* CHf₂N in R3̄m, no. 166: GGA-PBEsol ratio of the highest to the lowest resistivity by direction 1.04, phonon-limited resistivity at 300 K along the best direction 10.00 μΩ cm, resistivity at 300 K of a square wire 8 nm wide 24.0 μΩ cm, Drude lifetime of the electrons at 300 K 10.2 fs, plasma energy in PBEsol 6.87 eV, phonon-limited resistivity at 77 K by Ziman's formula 0.97 μΩ cm